First-principles data

bare Ru(0001) versus methylated amorphous SiO2 (a model of SiOCH), with 2.8 Si-CH3 and 1.4 OH per nm², initial uptake of RuO4 after the inhibitor butylphosphonic acid (100 Pa; a full layer wherever it stays), precursor at 10 Pa
functional: transition-state theory on r2SCAN+rVV10 (no better than guessing on published processes)
remark: this method missed its lab check on sticking probabilities; first steps on ideal surfaces, not a film's selectivity; one patch of a glass that a learned potential made; the limits are for a further step that takes 1 s or no time; the slab may have a lower form; this approach missed its lab check on selectivity; uptake on Ru(0001) may be too low; uptake on SiOCH may be too low
lower bound on the orders of magnitude by which uptake is faster on Ru(0001) than on SiOCH at 150 °C: 2.7
orders of magnitude by which uptake on Ru(0001) is faster than on SiOCH at 150 °C, upper limit: 10.0